DFT results

ordered NiSe$_{1.5}$S$_{0.5}$ in #12, 2D sheet, 2L by LDA => density of states N(E) averaged over approximately E$_{F}$ ± 0.2 eV 0.538 states/eV per atom
Ta$_{2}$Nb$_{6}$AsP$_{7}$ in #6, v$_{P}^{×}$ (site 1 of 7), 32 atoms/cell by r²SCAN => mean radial displacement of the defect's first coordination shell (positive outward) 0.022 Å, maximum atomic displacement in the host lattice 0.064 Å
YSc$_{2}$N(11$\bar{2}$0) in #166, 6.5 Å thick film by r²SCAN+D3(BJ)+SOC (remark: doubtful: it includes the strain energy of another functional's geometry) => surface energy 1.5 J m-2
indium antimonide(101) in #136, 12.0 Å thick film by r²SCAN => mean NN distance 2.811 Å, distance between the top and bottom atomic planes of the slab 10.32 Å, shortest interatomic distance d$_{min}$ 2.766 Å
In3Ga3Se4Te2 in Cm, sheet, 2 layers by r²SCAN+D3(BJ) => m$_{e}$* 0.16 m_0
LiLuRhSb in #44 by SevenNet-0 (machine-learned potential) => single-crystal elastic constant C44 47.07 GPa, Poisson's ratio ν$_{H}$ in the Hill approximation 0.414, longitudinal sound velocity v$_{l}$ (polycrystalline) 3.871 km/s, polycrystalline shear wave velocity 1.485 km/s, Debye temperature Θ$_{D}$ from the average sound velocity 191.9 K
LaCu$_{2}$BiO$_{2}$Te$_{2}$ in #99, v$_{O}^{×}$, 32 atoms/cell by GGA-PBEsol (remark: doubtful: the average over energy may be far from the value at the Fermi level itself, and can even change the other way) => density of states N(E) averaged over approximately E$_{F}$ ± 0.4 eV 0.092 states/eV per atom
YAu4Sn in P4/mmm, neutral Sn vacancy, 24-atom cell by rMS-RPBEl => density of states N(E) averaged over approximately E$_{F}$ ± 0.4 eV 0.380 states/eV per atom
ordered Ga$_{0.375}$Al$_{0.625}$As in #25, In$_{Ga}$ (site 1 of 2), 1-in-6 replacement by HSE => calculated maximum gap around the Fermi energy 1.970 eV, calculated HOMO-LUMO energy gap ΔE$_{HL}$ 1.970 eV
TiAuAl in #216, Hg$_{Al}$, 1-in-8 replacement by DD-r²SCANH => calculated HOMO-LUMO energy gap ΔE$_{HL}$ 0.000 eV
AgAuB2O4 in C2 by rev-vdW-DF2 => m$_{e}$* 0.80 m_0
orthorhombic silicon diselenide, Ru$_{Si}$, 1-in-12 replacement by DD-r²SCANH => calculated maximum gap around the Fermi energy 2.233 eV, calculated HOMO-LUMO energy gap ΔE$_{HL}$ 2.233 eV, net magnetic moment of the simulation cell (spin only) 2 μ_B, largest atomic spin magnetic moment 1.351 μ_B [measured: undoped SiSe2 (phase not stated): band gap = 2.4 eV]
Sr$_{2}$AlGeBi in #11 by WC => ΔH$_{f}$ -0.6 eV/atom
CdSn$_{5}$Se$_{6}$(010) in #12, 18.8 Å thick film by HSE => calculated minimum direct band gap 0.365 eV
Y$_{2}$IrSi$_{2}$(100) in #127, 9.7 Å thick film by GGA-PBEsol => calculated E$_{g}$ 0.0 eV
Pd$_{4}$Al in #198 by MS-B86bl => calculated E$_{g}$ 0.0 eV
RbInP in #12, v$_{In}^{×}$, 36 atoms/cell by r²SCAN (remark: doubtful: the moment doesn't fit the electron count, so bands are partly filled on this k-mesh) => calculated maximum gap around the Fermi energy 0.417 eV, calculated HOMO-LUMO energy gap ΔE$_{HL}$ 0.000 eV
HfMo2Ti2S5Se5 in Cm by r²SCAN+rVV10 => density of states N(E) averaged over approximately E$_{F}$ ± 0.4 eV 0.379 states/eV per atom, near-E$_{F}$ spin polarization 33.54 %, largest atomic spin magnetic moment 1.190 μ_B
perovskite potassium tantalate, Pb$_{K}$, 1-in-8 replacement by vdW-DF3-opt2 => calculated maximum gap around the Fermi energy 2.311 eV, calculated HOMO-LUMO energy gap ΔE$_{HL}$ 0.000 eV [measured: KTaO3 (Pm-3m): band gap = 3.6 eV (n-type)]
InAuNiSn in #12 by HSEsol => density of states N(E) averaged over approximately E$_{F}$ ± 0.2 eV 0.376 states/eV per atom
TiVAl$_{2}$, (100) slab, ~8 Å thick ({110} of the parent tetragonal lattice) by TM => work function Φ 4.3 eV
PdAu$_{2}$Sn$_{4}$ in #12 by PET-OMat-S (machine-learned potential) => ΔH$_{f}$ -0.3 eV/atom
Nb$_{2}$Pd$_{9}$Zn in #123 by optPBE-vdW (remark: doubtful: the average over energy may be far from the value at the Fermi level itself, and can even change the other way) => density of states N(E) averaged over approximately E$_{F}$ ± 0.4 eV 0.617 states/eV per atom
InGa3Al2Te6 in Cm by HSE06+D3 => calculated E$_{g}$ 1.8 eV